Computed values

## NiMo2Si2 (space group C2/m, No. 12), +2% uniaxial deformation along [001]
DFT (r2SCAN) results
lattice constant a: 9.813 Å
lattice constant b: 3.459 Å
lattice constant c: 9.066 Å
density: 7.645 g/cm³
mean distance to the nearest neighbour: 2.308 Å
shortest distance from Si to its first shell of neighbours: 2.151 Å

## YAlO3 (space group Pnma)
hybrid DFT (HSE06) results
calculated band gap: 7.4 eV

## V2GaSi (space group P63/mmc)
DFT (LDA) results
volume: 14 Å³/atom

## Ni3Sb (space group Pm-3m, No. 221)
PET-OMat-S (machine-learned potential) results
longitudinal speed of sound in a polycrystal: 5.119 km/s
transverse speed of sound in a polycrystal: 2.569 km/s
elastic Debye temperature: 365.9 K